Calculated properties

Within HSE, a substitutional ruthenium dopant in diamond (carbon) (charge +1, spin 1/2, about D2d symmetry, nucleus: C with 3 C at 1.51 to 1.52 Å and 1 Ru at 1.82 Å, 1.82 Å from the atom with the most spin, mean of 4 alike) is found to have a ¹³C hyperfine A-tensor eigenvalue closest to zero of -11.4 MHz, a middle principal component of the carbon-13 HFC tensor (ordered by magnitude) of -15.3 MHz, a largest-magnitude principal component of the carbon-13 HFC tensor of -15.7 MHz and a core contribution to A$_{iso}$(¹³C) of 1.91 MHz.
Carbon on the silicon site complexed with carbon on the silicon site in 4H-silicon carbide (4H polytype, charge +1, spin 1/2, on the quasi-cubic site of Si and the quasi-cubic site of Si, about C1 symmetry, nucleus: C with 1 C at 1.66 Å and 3 Si at 1.92 to 1.94 Å, 2.51 Å from the atom with the most spin) was studied in HSE, where its ¹³C hyperfine A-tensor eigenvalue closest to zero equals 45.3 MHz, its middle principal component of the carbon-13 HFC tensor (ordered by magnitude) equals 45.6 MHz, its largest-magnitude principal component of the carbon-13 HFC tensor equals 62.7 MHz and its core contribution to A$_{iso}$(¹³C) equals -4.95 MHz.